Computed values

bare Ta(110), C atom (in C2H2; bonded to H and C, and to 3 Ta of the surface; one of 2 alike) of reacted C2H4 (split into C2H2 (on Ta) and 2 × H (on Ta)), coverage 0.81 per nm²; r²SCAN+rVV10 (remark: other products may be lower); length of the C–H bond 1.10 angstrom; bond length d(C-C) 1.41 angstrom; d_min(C_ads–Ta_surf) 2.21 angstrom; maximum C–Ta bond distance to the substrate 2.37 angstrom; vertical offset Δz from the highest non-H atom of the pre-adsorption surface 1.5 angstrom
a-Si₃N₄ with 4.3 F/nm² and 4.3 NH/nm², C atom (bonded to 2 H, O and C) of intact adsorbed EtOH, coverage 0.86 per nm²; r²SCAN+rVV10 (remark: one small patch, and a learned potential made the glass; the surface is metastable, as it has a lower form); length of the C–H bond 1.09 angstrom; length of the C–O bond 1.46 angstrom; bond length d(C-C) 1.51 angstrom; vertical offset Δz from the highest non-H atom of the pre-adsorption surface 1.2 angstrom
F-terminated amorphous HfO₂ (6.7 F nm⁻²), C atom (bonded to 2 H, C and S) of intact adsorbed EtSH, coverage 0.84 per nm²; r²SCAN+rVV10 (remark: one small patch, and a learned potential made the glass; the surface is metastable, as it has a lower form); length of the C–H bond 1.09 angstrom; bond length d(C-C) 1.52 angstrom; length of the C–S bond 1.84 angstrom; vertical offset Δz from the highest non-H atom of the pre-adsorption surface 0.8 angstrom
cubic diamond (carbon), carbon self-interstitial adjacent to interstitial hydrogen, charge 0, Cs symmetry; PBEsol at r²SCAN's lattice; C–H bond length at the defect 1.029 angstrom
pristine GaAs(110), C atom (bonded to H and 2 O) of intact adsorbed HCOOH, coverage 0.74 per nm²; r²SCAN+rVV10; length of the C–H bond 1.09 angstrom; minimum C–O bond length 1.22 angstrom; length of the longest carbon–oxygen bond 1.30 angstrom; vertical offset Δz from the highest non-H atom of the pre-adsorption surface 2.0 angstrom
clean Al(111), C atom (in C8H13Pt; bonded to H, 2 C and Pt; one of 4 alike) of the adsorbed product of the step Pt(MeCp)Me3 → Pt(MeCp)Me2* + Me*, coverage 0.91 per nm²; r²SCAN+rVV10 (remark: the product may have lower forms); length of the C–H bond 1.08 angstrom; shortest C–C bond 1.42 angstrom; length of the longest carbon–carbon bond 1.43 angstrom; length of the C–Pt bond 2.33 angstrom; vertical offset Δz from the highest non-H atom of the pre-adsorption surface 3.4 angstrom
anatase TiO₂(001) hydroxylated to 4.7 terminal OH groups/nm², C atom (in C11H18OTi; bonded to 3 H and O) of the adsorbed product of the step O-H* + O-Ti(C5Me5)(OMe)2* → (O)2Ti(C5Me5)(OMe)* + MeOH (earlier: Ti(C5Me5)(OMe)3 binds at O-H and loses OMe as MeOH), coverage 0.78 per nm²; r²SCAN+rVV10 (remark: the real surface's full reconstruction is left out; the product may have lower forms); length of the C–H bond 1.09 angstrom; length of the C–O bond 1.39 angstrom; vertical offset Δz from the highest non-H atom of the pre-adsorption surface 1.5 angstrom
bare Cu(111), C atom (bonded to 3 H and C; C-C 1.52 Å; one of 2 alike) of intact adsorbed Ti(OiPr)4, coverage 0.67 per nm²; r²SCAN+rVV10; length of the C–H bond 1.09 angstrom; vertical offset Δz from the highest non-H atom of the pre-adsorption surface 6.8 angstrom